{"formula": "Al6NP5", "sg": "Pmm2, no. 25", "xc": "LDA", "volume [Å^3/atom]": 18.0}
{"formula": "BrCl4I3N4", "sg": "P-1, no. 2", "xc": "PET-OMat-S+D3(BJ) (machine-learned potential)", "bulk modulus B [GPa]": 5}